[GFN1-xTB (tight binding)] ordered W0.25Mo0.75SSe (Cm, monoclinic), [001] axis strained uniaxially by +3%: mean electron mass = 0.86 electron masses
[DFT (PBE)] yttrium scandium aluminum oxide Y2ScAlO6 (P4/mmm, tetragonal): mean electron mass = 0.51 electron masses
[WC] cesium indium oxide CsInO2 (P6_3/mmc, hexagonal): mean electron mass = 0.28 electron masses
[WC] Al2PSb (R3m), -3% uniaxial strain along [0001]: mean electron mass = 0.15 electron masses